* EuZnSbF (P4/nmm): r²SCAN bulk modulus 53 GPa
* C12H12CdCl2N4 (P-1): r²SCAN+rVV10 energy above hull 172 meV/atom, cohesive energy 4.82 eV/atom, density 2.03 g/cm³
* Sn6Ti5Sc5 (Amm2): r²SCAN formation energy -0.60 eV per atom
* SrFe2IrO8 (P-1): HSE calculated band gap 0.90 eV
* RuMn2 (Fd-3m): r²SCAN mean Bader charge (Mn) 0.25 e, mean Bader charge (Ru) -0.50 e
* NbTi4N2 (R-3m): r²SCAN volume 13.3 Å³ per atom
* CdCa3N (Pm-3m): r²SCAN formation energy -0.69 eV per atom
* Al3Cr4Y2C3 (C2/c): r²SCAN net magnetic moment 0.00 μB per atom